* iodine monobromide (P2$_{1}$/c, No. 14): rVV10 shortest distance from I to its first shell of neighbours 2.622 Å, longest distance from I to its first shell of neighbours 3.025 Å